First-principles data

| compound | symmetry | case | method | remark | result |
|---|---|---|---|---|---|
| LaMnRhGe2 | I-4m2 | Ni substituting for Rh, 1 in 6 | DFT-r2SCAN | - | D(E) averaged from about 0.4 eV below to about 0.4 eV above E_F 0.499 states/eV per atom; spin polarisation of the electronic states near the Fermi level -4.07 %; total magnetic moment per cell 0.453 μB; max. atomic spin moment m_s 3.759 μB |
| Co3SrB2 | #191 | neutral Co-site vacancy (V_Co), 36-atom host supercell | r²SCAN+rVV10 | - | D(E) averaged from about 0.4 eV below to about 0.4 eV above E_F 0.411 states/eV per atom |
| CuYbSb | #194 | neutral Yb-site vacancy (V_Yb), 24-atom host supercell | r²SCAN+SOC | doubtful | D(E) averaged from about 0.4 eV below to about 0.4 eV above E_F 3.237 states/eV per atom |
| famatinite-type Cu3AsSe4 | - | I dopant on a Se site (I_Se), 1 in every 16 substituted | DFT-r2SCAN | - | D(E) averaged from about 0.4 eV below to about 0.4 eV above E_F 0.411 states/eV per atom |
| GaTi4SiC2 | #187 | Cd dopant on a Ga site (Cd_Ga), 1 in every 4 substituted | DFT-PBEsol | - | D(E) averaged from about 0.4 eV below to about 0.4 eV above E_F 0.399 states/eV per atom |
| Ag7Cr | #225 | neutral Ag-site vacancy (V_Ag) (next to 10 Ag and 2 Cr), 32-atom host supercell | r²SCAN+rVV10 | - | D(E) averaged from about 0.4 eV below to about 0.4 eV above E_F 0.287 states/eV per atom; spin polarisation of the electronic states near the Fermi level -7.08 %; total magnetic moment per cell 18.46 μB; max. atomic spin moment m_s 4.197 μB |
| InTe (indium monotelluride) | #225 | Ta dopant on an In site (Ta_In), 1 in every 16 substituted | MS1 | - | D(E) averaged from about 0.4 eV below to about 0.4 eV above E_F 0.428 states/eV per atom |
| CuPS | #62 | Se dopant on a P site (Se_P), 1 in every 8 substituted | DFT-HSE06 | - | D(E) averaged from about 0.4 eV below to about 0.4 eV above E_F 0.068 states/eV per atom |
| Ti4InN2S | Amm2 | - | DFT-r2SCAN | - | D(E) averaged from about 0.4 eV below to about 0.4 eV above E_F 0.491 states/eV per atom |
| SnAg2GeTe4 | #42 | neutral interstitial H atom (H_i), 32-atom host supercell | DFT-r2SCAN | - | D(E) averaged from about 0.4 eV below to about 0.4 eV above E_F 0.197 states/eV per atom |
| Al6Zr3HfSc2 | #44 | - | DFT-r2SCAN | - | D(E) averaged from about 0.4 eV below to about 0.4 eV above E_F 0.705 states/eV per atom; ΔE_mix vs. Imma ScZr2Al3 and Imma ScHf2Al3 3.388 meV per atom |
| Ga4CoRu3La2 | #115 | - | DFT-HSE06 | - | D(E) averaged from about 0.4 eV below to about 0.4 eV above E_F 0.416 states/eV per atom |
| TaSi2 (tantalum disilicide) | #151 | Bi dopant on a Ta site (Bi_Ta), 1 in every 9 substituted | DFT-r2SCAN | - | D(E) averaged from about 0.4 eV below to about 0.4 eV above E_F 0.299 states/eV per atom |
| Co6HfAs4 | #187 | Bi dopant on an As site (Bi_As) (9-fold site), 1 in every 12 substituted | DFT-r2SCAN | - | D(E) averaged from about 0.4 eV below to about 0.4 eV above E_F 0.518 states/eV per atom; spin polarisation of the electronic states near the Fermi level -9.51 %; total magnetic moment per cell 15.76 μB; max. atomic spin moment m_s 1.111 μB |
| Mn4Pd3Ni | Fmmm | - | BEEF-vdW | - | D(E) averaged from about 0.4 eV below to about 0.4 eV above E_F 0.563 states/eV per atom; spin polarisation of the electronic states near the Fermi level -46.98 %; max. atomic spin moment m_s 3.812 μB |
| AlCu2Pt2 | #166 | neutral Cu-site vacancy (V_Cu), 35-atom host supercell | MS-B86bl | - | D(E) averaged from about 0.4 eV below to about 0.4 eV above E_F 0.600 states/eV per atom |